Simulation summary

r2SCAN+rVV10 predicts that the rubidium scandium protactinium selenide Rb2ScPaSe4 (P2/m, No. 10) has an EFG tensor eigenvalue Vzz for Sc of -0.37 ×10²¹ V/m², a quadrupole asymmetry parameter for scandium of 0.38, an absolute value of the nuclear quadrupole coupling constant of scandium of 1.96 MHz and a highest ν_NQR(Sc) of 0.415 MHz.

r2SCAN+rVV10 predicts that NaCSO3Cl3·H2O (P21/c, No. 14) has an EFG tensor eigenvalue Vzz for S of 1.53 ×10²¹ V/m², a quadrupole asymmetry parameter for sulfur of 0.67, an absolute value of the nuclear quadrupole coupling constant of sulfur of 2.56 MHz and a highest ν_NQR(S) of 1.37 MHz.

r2SCAN meta-GGA gives the Pd-Zn compound PdZn (C2/m, No. 12) an EFG tensor eigenvalue Vzz for Pd of 4.96 ×10²¹ V/m², a quadrupole asymmetry parameter for palladium of 0.05, an absolute value of the nuclear quadrupole coupling constant of palladium of 79.2 MHz, a highest ν_NQR(Pd) of 23.8 MHz, an EFG tensor eigenvalue Vzz for Zn of -2.76 ×10²¹ V/m² and a quadrupole asymmetry parameter for zinc of 0.16.

r2SCAN+rVV10 predicts that the strontium lanthanum indium nitride SrLa2InN (P4/mmm, No. 123) has an EFG tensor eigenvalue Vzz for N of 1.54 ×10²¹ V/m², a quadrupole asymmetry parameter for nitrogen of 0.00, an absolute value of the nuclear quadrupole coupling constant of nitrogen of 0.763 MHz and a highest ν_NQR(N) of 0.572 MHz.